Calculated properties

Compound & Symmetry & Case & Method & Remark & Formation energy [eV per atom] \\
\hline
orthorhombic Al1 Co2 Cu1 Ga1 Ti1 & Pmm2, no. 25 & Pmm2 order with 50% unlike pairs & DFT-PBEsol & - & -0.39 \\
tetragonal K1 Se4 Ta1 Tl2 & I$\bar{4}$2m, no. 121 & - & PET-OMat-S (machine-learned potential) & - & -0.78 \\
monoclinic Hg1 Na1 Se1 & C2/m, no. 12 & - & DFT-HSE06 & doubtful: it relaxed to a cell whose proportions differ from the given one's by over 8% & -0.69 \\
triclinic ordered Mg$_{0.2}$Cd$_{0.4}$Zn$_{0.4}$O & P1, no. 1 & P1 order & DFT-HSE06 & - & -1.56 \\
monoclinic Hf1 S3 Se1 Sn1 & Cm, no. 8 & - & r²SCAN+D3(BJ) & - & -1.11 \\
cubic O3 Ta1 & Pm$\bar{3}$m, no. 221 & - & DFT-PBEsol & - & -2.28 \\
hexagonal Mo3 Nb1 S2 Se6 & P$\bar{6}$m2, no. 187 & - & MS0 & doubtful: it includes the strain energy of another functional's geometry & -0.71 \\
Na2HgSnS2Te2 & Fmm2 & - & DFT (LDA) & doubtful: it includes the strain energy of another functional's geometry & -0.52 \\
FeCoSe & P-3m1 & - & SOGGA & doubtful: it includes the strain energy of another functional's geometry & 0.00 \\
TaNb2Ni2Al7 & Cm & - & DFT-r2SCAN & - & -0.31 \\
monoclinic Ag2 La1 Zn1 & C2/c, no. 15 & - & DFT-r2SCAN & doubtful: it includes the strain energy of another functional's geometry & -0.27 \\
tetragonal Au2 Sc3 Zn1 & P4/mmm, no. 123 & - & SevenNet-l3i5 (machine-learned potential) & - & -0.67 \\
CoRh3As4P4 & P1 & - & LAK & doubtful: it includes the strain energy of another functional's geometry & -0.44 \\
Ga4TeS3 & C2/m & P1 order with 44% unlike pairs & r²SCAN+D3(BJ) & doubtful: it includes the strain energy of another functional's geometry & -0.70 \\
Cd5Zn2Se3Te4 & R3m & - & DFT-r2SCAN & - & -0.63 \\
rhombohedral ordered Hg$_{0.2}$Zn$_{0.8}$Se$_{0.4}$Te$_{0.6}$ & R3m, no. 160 & - & DFT-PBEsol & - & -0.40 \\